{"compound": "Zn-doped Σ9 (114)[1-10] symmetric tilt grain boundary of fcc Cu", "system": "area per solute atom of 1.08 nm²", "method": "RPBE", "remark": "the same calculation in r2SCAN missed its lab check", "segregation energy from a substitutional site in bulk Cu (negative if bound) (most stable site) [eV]": -0.08}
{"compound": "Mg at the coincidence-site interface formed by joining Cu(111) to W(110)", "system": "substitutional solute on the most compressed Cu site, one solute atom per 1.11 nm² of interface, 10:8 surface-cell coincidence, in-plane rotation of 5.3°, in-plane strains of -0.3% and -2.3% in W", "method": "r2SCAN", "remark": "not checked against measurements; an idealized interface, with no sites tried inside the W", "segregation energy from a substitutional site in bulk Cu (negative if bound) [eV]": 0.01}